DFT results

Formula & System & Functional & Remark & log₁₀ of the rate coefficient in cm³ molecule⁻¹ s⁻¹ at 100 °C in the high-pressure limit & log₁₀ of the rate coefficient in cm³ molecule⁻¹ s⁻¹ at 200 °C in the high-pressure limit & log₁₀ of the rate coefficient in cm³ molecule⁻¹ s⁻¹ at 300 °C in the high-pressure limit & log₁₀ of the rate coefficient in cm³ molecule⁻¹ s⁻¹ at 400 °C in the high-pressure limit \\
\hline
gas-phase abstraction Ni(tmeda)Cl2 + H → Ni(CH3N(CH2)CH2CH2N(CH3)CH3)Cl2 + H2 & tmeda: tetramethylethylenediamine & transition-state theory with Eckart tunneling on ωB97M-V//ωB97X-D3(BJ) & not checked against measurements; spin-contaminated & -19.8 & -18.2 & -17.1 & -16.3 \\
ligand-exchange pathway from Ga(CH$_{3}$)$_{3}$ + Si$_{2}$H$_{6}$ to GaH(CH$_{3}$)$_{2}$ + CH$_{3}$SiH$_{2}$SiH$_{3}$ in the gas phase & - & transition-state theory with Eckart tunneling on CCSD(T)//ωB97X-D3(BJ) & not checked against measurements; its basis overbinds saddles with such heavy atoms, so the barrier is probably too low & -30.8 & -27.4 & -25.1 & -23.5 \\